Simulation summary

germanium diselenide (Fdd2), antimony incorporated on the germanium sublattice (Sb(Ge)) (site 1 of 2), substituted fraction x = 1/12; PBE; net μ_spin per cell 1 μB; largest single-site spin moment (m_max) 0.270 μB
HfZrGe₂O₈ (I-4); r2SCAN; mean atomic volume 10.4 A^3/atom
B2 cobalt aluminide (Pm-3m); LDA; DOS within ~0.2 eV of EF 0.384 states/eV per atom
HfPtS₂Te₂ (Pm), nanosheet, 1L; rev-vdW-DF2 (remark: doubtful); vacuum work function 5.43 eV
inverse spinel magnesium gallate (Imma), neutral gallium vacancy (V(Ga)) (4-fold site), 28-atom supercell, referenced to the pure elements; PBEsol; E_form 9.88 eV
(001) MnFe₂Ni₃ surface (P2/m), d_slab = 6.1 Å; PBEsol; magnetic moment per atom 1.76 μ_B/atom
Ga2Al2GeO8 (C2/m), F substituting for O (next to 1 Ga and 2 Ge), 1 in 16; PBEsol; theoretical maximum bandgap in the neighbourhood of the Fermi energy 2.501 eV; theoretical E_LUMO − E_HOMO 0.000 eV
(010) Mg₂CdZnO₄ surface (Amm2), d_slab = 4.0 Å; r2SCAN; theoretical band-gap energy 0.00 eV
(10-10) hexagonal close-packed aluminum surface, d_slab = 7.4 Å; PBEsol; mean distance to the closest neighbouring atom 2.824 Å; film thickness (nucleus to nucleus) 5.682 Å; minimum atomic pair distance r_min 2.820 Å
Sr₅CaSnGeO₂ (Amm2); PBEsol; average distance from Ca to its 2 nearest neighbors 2.367 Å
SiGe (I-4m2); BLYP; theoretical maximum bandgap in the neighbourhood of the Fermi energy 0.719 eV; theoretical E_LUMO − E_HOMO 0.719 eV; vs experiment: Si0.5Ge0.5 (alloy, amorphous): optical gap 1.45 eV (film, hydrogenated a-Si,Ge:H, about 50 at.% Ge, glow discharge, Tauc plot)
NbVC (P3m1); SevenNet-l3i5 (machine-learned potential); lowest zone-centre optic mode frequency (negative when imaginary) 194.2 cm-1
GeSc2SeTe3 (Imm2), (100) surface, 14.5 Å film; LDA; valence band maximum below the vacuum level 5.10 eV
NiCu₂, film with its surfaces parallel to the (010) planes, about 11 Å thick, with aluminum in place of the outermost copper; PBEsol; vacuum work function 4.68 eV
1T-tin disulfide, nanosheet, N = 2 layers; LDA (VWN); electron effective mass 0.38 m_e
HfZr2CN2 (P3m1); r2SCAN; unit-cell parameter a 3.259 Å; c-axis lattice parameter 7.968 Å
MoSeTe (C2/m); LDA; electron effective mass 0.53 m_e
coesite (SiO2) (C2/c), B substituting for Si (site 2 of 2), 1 in 8; PBEsol; net μ_spin per cell 1 μB; largest single-site spin moment (m_max) 0.201 μB
Ti₃GeO₈ (Cm), neutral oxygen vacancy (V(O)) (site 6 of 8), 36-atom supercell, referenced to the pure elements; PBEsol (remark: doubtful: the cell isn't fully relaxed); E_form 4.94 eV
(010) GeSiO₄ surface (P2₁/c), d_slab = 8.7 Å; PBE; theoretical Eg^dir 2.811 eV
(110) NbCo₂Al surface (P4/mmm), d_slab = 7.8 Å; PET-OMat-S (machine-learned potential); surface formation energy 2.24 J/m2
(001) rocksalt hafnium carbide surface (Fm-3m), d_slab = 9.3 Å; RPBE (remark: doubtful: it includes the strain energy of another functional's geometry); surface formation energy 1.66 J/m2; vs experiment: HfC (phase not stated): mean surface energy 2.13 J/m² (1723 K, multiphase equilibrium)
NaSbSSe (R3m); PET-OMat-S (machine-learned potential); mean atomic volume 24.9 A^3/atom
PbSnBr₆ (R3); PBE; theoretical Eg^dir 1.674 eV